First-principles data

cubic Si [Fd-3m], interstitial Hf at the perfect screw dislocation, Burgers vector 1/2⟨110⟩, line along ⟨110⟩, core structure: glide set, reconstructed with a double period, one defect per 15.4 Å of line | dielectric-dependent r2SCAN hybrid on r2SCAN geometries (remark: the same calculation in r2SCAN missed its lab check) | binding energy to the dislocation (positive if they attract, Fermi level at mid-gap, charge 0 at the core and +1 in the bulk) 1.71 eV